First-principles data

Q: What does vdW-DF give for LaPdPb2 (space group Cmcm)?
A: The density of states within about 0.2 eV of the Fermi energy is 0.469 states/eV per atom.

Q: What does LDA give for Sc2Cu2Al2InSn (space group Cmmm) ((100) plane strained biaxially by +2.25%)?
A: The density of states within about 0.2 eV of the Fermi energy is 0.456 states/eV per atom.

Task: estimate the WC result for Pd4B (space group R-3m).
Answer: density of states within about 0.2 eV of the Fermi energy 0.578 states/eV per atom

Task: estimate the HSE result for MgTiCdGa (space group Pmmm) (constrained to the MgTiZnGa lattice).
Answer: density of states within about 0.2 eV of the Fermi energy 0.294 states/eV per atom and mean magnitude of the group velocity on the Fermi surface 6.565 10⁵ m/s